Simulation summary

| formula | symmetry | case | functional | remark | result |
|---|---|---|---|---|---|
| Y2MgTe4 | Fd-3m | - | r²SCAN | - | density 4.80 g/cm³; energy above competing phases 10 meV/atom; cohesive energy 4.23 eV/atom |
| BiMn2O6 | P-31m | - | r²SCAN | - | theoretical band gap 0.00 eV |
| (101)-oriented Ca3Ga2N4 surface | C2/c | - | r²SCAN | - | surface energy 1.05 J/m² |
| (001)-oriented scheelite calcium wolframate surface | - | - | r²SCAN | - | ionization potential 7.87 eV |
| (42-1)-oriented Na2HgSnTe4 surface | I-4 | - | r²SCAN+rVV10 | perhaps lowered by a distortion | surface energy 0.33 J/m² |
| Pr2BiVO8 | I-4m2 | - | r²SCAN | - | bulk modulus 115 GPa |
| CaV4O8 | C2/m | element: O, u: V 3 | r²SCAN+U with 3 eV on V | - | energy of a vacancy of O in a face 3.05 eV |
| HgCd3Te4 | P-43m | - | GLLB-SC | - | theoretical excess of the least direct gap over the band gap in GLLB-SC 0.00 eV |
| Cu2HgSnTe4 | I-42m | - | HSE06 | - | theoretical band gap 0.36 eV |
| CuZn7Ni8O16 | C2/m | - | r²SCAN+U | - | net magnetic moment 0.00 μB per atom |
| (111)-oriented spinel CuRh2S4 surface | Fd-3m | - | r²SCAN | - | work function 5.04 eV |
| CaNiF5 | C2/c | - | r²SCAN | - | volume 14.0 Å³ per atom |
| Ba4Ni2Zn | P-3m1 | - | PBEsol | - | volume 35.8 Å³ per atom |
| Zn3P2S8 | I-4m2 | - | r²SCAN | - | net magnetic moment 0.00 μB per atom |
| SrAu2SiSe4 | I222 | - | r²SCAN+rVV10 | - | formation energy -0.78 eV per atom |
| MnMoTeO6 | P21212 | - | r²SCAN+U+rVV10 | - | largest atomic moment 4.20 μB; magnetisation 0.00 T; lead of parallel spins over the best other order -10 meV per magnetic atom |